Computed values

Compound & Symmetry & Method & Remark & E$_{form}$ [eV/atom] \\
\hline
MoV$_{2}$S$_{5}$Te & P3m1, #156 & r²SCAN+D3(BJ) & - & -0.94 \\
RhNb$_{3}$ & Pm-3n, #223 & DFT (LDA) & - & -0.28 \\
Sr2ScNbO6 & C2/m & DFT (r2SCAN) & - & -3.47 \\
Sn$_{3}$S$_{4}$Se$_{2}$ & P3m1, #156 & MACE-MPA-0+D3(BJ) (machine-learned potential) & - & -0.50 \\
Ba2Sr2SSe3 & Pmmm & DFT (PBEsol) & - & -2.07 \\
PtRhCu2 & Cmmm & hybrid DFT (HSE06) & - & 0.02 \\
VZr$_{2}$C$_{2}$N & P-3m1, #164 & vdW-DF-cx & doubtful: it includes the strain energy of another functional's geometry & -1.26 \\
Al$_{2}$InGaO$_{6}$ & P-3m1, #164 & DFT (PBEsol) & - & -2.38 \\